Computed values

B2GP-PLYP-D3(BJ)//ωB97X-D3(BJ) gives the gas-phase dissociative electron attachment e⁻ + Si(OH)(OMe)2 → Si(OMe)2 + OH⁻ (remark: not checked against measurements) a thermodynamic threshold (T = 0 K) of 1.64 eV.
r2SCAN-D4//ωB97X-D3(BJ) predicts that the gas-phase dissociative electron attachment e⁻ + Ta(O)H → TaH + O⁻ (remark: not checked against measurements; includes a large, rough spin-orbit shift; a ground state's spin is unsure) has a thermodynamic threshold (T = 0 K) of 6.80 eV.
r2SCAN-D4//ωB97X-D3(BJ) predicts that the gas-phase dissociative electron attachment e⁻ + MoCl4(NMe2) → MoCl4 + NMe2⁻ (remark: not checked against measurements) has a thermodynamic threshold (T = 0 K) of 1.39 eV.
r2SCAN-D4//ωB97X-D3(BJ) predicts that the gas-phase ion-pair formation e⁻ + RuMeCl3 → RuMeCl2⁺ + Cl⁻ + e⁻ (remark: not checked against measurements; a ground state's spin is unsure) has a thermodynamic threshold (T = 0 K) of 8.05 eV.